Calculated properties

## VAu2 on InGaP2(001)
r²SCAN results
interface energy E_int: 0.63 J/m²